Computed values

AuPtFeCr in Pmm2, #25
functional: DFT (PBEsol)
ΔHf: -0.02 eV atom⁻¹

MnPtSTe in R3m, #160
functional: vdW-DF-cx
remark: doubtful: it includes the strain energy of another functional's geometry
ΔHf: -0.12 eV atom⁻¹

Cd₃Hg₂S₂Se₃ in R3m, #160
functional: DFT (r2SCAN)
remark: doubtful: it includes the strain energy of another functional's geometry
ΔHf: -0.53 eV atom⁻¹

Al4TeSeS2 in P3m1
functional: DFT (LDA)
ΔHf: -0.68 eV atom⁻¹

Ga₅InP₆ in P3m1, #156
functional: PET-OMAD-S (machine-learned potential)
ΔHf: -0.35 eV atom⁻¹

SnSi2CGe2 in Imm2
functional: DFT (PBE)
ΔHf: 0.43 eV atom⁻¹

NbW2MoS8 in Pmm2
functional: DFT (PBE)
remark: doubtful: it includes the strain energy of another functional's geometry
ΔHf: -1.03 eV atom⁻¹

LiH₂AlCO₅ in Imma, #74
functional: DFT (LDA)
ΔHf: -2.18 eV atom⁻¹

ZrCaO₂F₂ in R3m, #160
functional: DFT (PBEsol)
ΔHf: -3.62 eV atom⁻¹

Ta3NbN4 in P3m1
functional: DFT (r2SCAN)
ΔHf: -0.94 eV atom⁻¹

PtPdIr2Si4 in Pm
functional: PET-OMat-S (machine-learned potential)
ΔHf: -0.69 eV atom⁻¹

Sn₄Si₃C in Pm, #6
functional: PET-OMAD-S (machine-learned potential)
ΔHf: 0.24 eV atom⁻¹

Ga₂Ag₂SeS₃ in P1, #1, P1-ordered, unlike-pair fraction 58%
functional: DFT (PBEsol)
ΔHf: -0.42 eV atom⁻¹

AlScY₆N₈ in C2/m, #12
functional: SevenNet-0 (machine-learned potential)
ΔHf: -1.60 eV atom⁻¹

Zr₂CaBaO₆ in P4/mmm, #123
functional: DFT (PBEsol)
ΔHf: -3.31 eV atom⁻¹

AgLi₃ in I4/mmm, #139
functional: DFT (PBE)
ΔHf: -0.14 eV atom⁻¹

Ir2Ni6GeSi7 in Pm
functional: DFT (LDA)
remark: doubtful: it includes the strain energy of another functional's geometry
ΔHf: -0.59 eV atom⁻¹

ScSe in P6₃mc, #186
functional: PET-MAD-S 1.6 (machine-learned potential)
remark: doubtful: it includes the strain energy of another functional's geometry
ΔHf: -1.38 eV atom⁻¹

InBP2 in R3m
functional: PBE+D3(BJ)
remark: doubtful: it includes the strain energy of another functional's geometry
ΔHf: 0.15 eV atom⁻¹

C₃Si in R3m, #160
functional: SevenNet-l3i5 (machine-learned potential)
ΔHf: 0.50 eV atom⁻¹

V₃NbSi₄ in Pmmm, #47
functional: DFT (LDA)
remark: doubtful: it includes the strain energy of another functional's geometry
ΔHf: -0.36 eV atom⁻¹

BiRbO₂ in R3̄m, #166
functional: MACE-MPA-0 (machine-learned potential)
ΔHf: -1.41 eV atom⁻¹

Al₄C₂Ge in R3m, #160
functional: DFT (PBE)
ΔHf: 0.12 eV atom⁻¹

Ti₂Hf₂Si₃Ge in Pm, #6
functional: DFT (PBE)
remark: doubtful: it includes the strain energy of another functional's geometry
ΔHf: -0.70 eV atom⁻¹